Calculations on Co2NF (R3m) with DFT (LDA) yield a net magnetization of 0.45 Bohr magnetons per atom.